MACE-MPA-0 (machine-learned potential) run on CdFeF4 (cadmium iron fluoride) (space group P4/mmm, #123) finished: volume per atom = 12.5 Å^3/atom